First-principles data

compound, symmetry, case, theory, remark, result
YPO4, P21/c, -, DFT (r2SCAN), -, highest polar longitudinal frequency 1188 cm-1
AgNO3, R3c, holes, r2SCAN with spin–orbit coupling, -, Seebeck coefficient at 900 K (doping 1e+18 per cm³) 877 μV/K; Seebeck coefficient at 900 K (doping 1e+19 per cm³) 679 μV/K; Seebeck coefficient at 900 K (doping 1e+20 per cm³) 480 μV/K; Seebeck coefficient at 900 K (doping 1e+21 per cm³) 282 μV/K
hexagonal lanthanum chloride, -, -, r2SCAN+rVV10 and r2SCAN, -, electron Frohlich coupling 13.4; mean longitudinal polar phonon 31 meV
Cu2CdSiSe3S, Cm, -, DFT (r2SCAN), -, static dielectric constant 10.7
Ba2 N1 Sb1 Zn1, "P21/m, No. 11", T/K = 600, r2SCAN+rVV10, -, frequency below which heat is carried (50%) 39 cm-1; frequency below which heat is carried (90%) 89 cm-1
GdOs2CP, Cmcm, -, DFT (r2SCAN), -, "rms displacement at 298 K (C, a) 0.077 Å; rms displacement at 298 K (C, b) 0.062 Å; rms displacement at 298 K (C, c) 0.074 Å; rms displacement at 298 K (P, a) 0.064 Å; rms displacement at 298 K (P, b) 0.065 Å; rms displacement at 298 K (P, c) 0.063 Å"
Cd1 K2 O6 Se2, "R-3m, No. 166", negative charge carriers (e⁻), r2SCAN with spin–orbit coupling, -, highest power factor over relaxation time (300 K) 12 ×10¹⁰ W/(m K² s); highest power factor over relaxation time (600 K) 21 ×10¹⁰ W/(m K² s); highest power factor over relaxation time (900 K) 26 ×10¹⁰ W/(m K² s)
Au1 Ba2 P1, "R3m, No. 160", -, r2SCAN+rVV10 and r2SCAN, -, strongest infrared line 184 cm-1; strongest infrared line's intensity 1014 km/mol; total infrared intensity 1548 km/mol; highest polar longitudinal frequency 247 cm-1
MgZnS2, Cm, -, DFT (r2SCAN), signs depend on the cell's orientation, Pockels coefficient (r23) -0.17 pm/V; Pockels coefficient (r42) -0.07 pm/V; Pockels coefficient (r53) -0.07 pm/V; Pockels coefficient (r31) 0.02 pm/V
SrTi(AsO4)2, C2/m, holes, HSE06 with spin–orbit coupling, -, Seebeck coefficient at 900 K (doping 1e+18 per cm³) 810 μV/K; Seebeck coefficient at 900 K (doping 1e+19 per cm³) 612 μV/K; Seebeck coefficient at 900 K (doping 1e+20 per cm³) 413 μV/K; Seebeck coefficient at 900 K (doping 1e+21 per cm³) 217 μV/K
SnGeSi2, I-42d, -, DFT (r2SCAN), without LO-TO splitting, highest zone-center phonon frequency 394 cm⁻¹
Mg1 O6 Si1 Te1, "P-31c, No. 163", -, DFT (r2SCAN), -, "rms displacement at 298 K (Mg, c) 0.074 Å; rms displacement at 298 K (Mg, perpendicular to c) 0.077 Å; rms displacement at 298 K (Si, c) 0.065 Å; rms displacement at 298 K (Si, perpendicular to c) 0.054 Å; rms displacement at 298 K (Te, c) 0.060 Å; rms displacement at 298 K (Te, perpendicular to c) 0.047 Å"
MgIn2GeN4, I-42m, -, DFT (r2SCAN), -, volume 13.6 Å³ per atom
N3 Sr2 Ta1, "Cmc21, No. 36", holes in the valence band, r2SCAN with spin–orbit coupling, -, Seebeck coefficient at 600 K (doping 1e+18 per cm³) 782 μV/K; Seebeck coefficient at 600 K (doping 1e+19 per cm³) 584 μV/K; Seebeck coefficient at 600 K (doping 1e+20 per cm³) 387 μV/K; Seebeck coefficient at 600 K (doping 1e+21 per cm³) 197 μV/K
Ba1 O7 Sr1 Ta2, "Immm, No. 71", -, DFT (r2SCAN), -, isochoric specific heat at 298 K 0.313 J/(g K)
As1 Sr1, "P-62m, No. 189", holes in the valence band, r2SCAN with spin–orbit coupling, "The undoped crystal's own electrons and holes change the coefficient by 10 μV/K or more up to 10¹⁸ per cm³ at 300 K, up to 10¹⁹ at 600 K and up to 10²⁰ at 900 K, and the second set's often at heavier doping and lower temperature too. Those values, of which some even have their sign reversed, hang on the gap, and on giving electrons and holes the same relaxation time. r2SCAN usually makes a gap too narrow. HSE06 gives these bands a gap of 0.55 eV", Seebeck coefficient at 300 K (doping 1e+18 per cm³) 414 μV/K; Seebeck coefficient at 300 K (doping 1e+19 per cm³) 238 μV/K; Seebeck coefficient at 300 K (doping 1e+20 per cm³) 89 μV/K; Seebeck coefficient at 300 K (doping 1e+21 per cm³) 34 μV/K